Computed values

crystal, symmetry, theory, result
HfRuP, P-62m, r2SCAN meta-GGA, magnetization M 0.00 μB per atom
AsSr2Te4Tl, Cm, r2SCAN+rVV10, magnetization M 0.00 μB per atom
MoP3, Pnma, r2SCAN meta-GGA, orientationally averaged coefficient of linear thermal expansion α_L at room temperature from fully quasiharmonic r²SCAN calculations 6.2 ppm/°C; fraction of the positive contribution to thermal expansion canceled by modes with negative Grüneisen parameters at room temperature (r2SCAN) 0.0 %
AlIO, Pmmn, rev-vdW-DF2, cell volume per atom 19.3 Å³/atom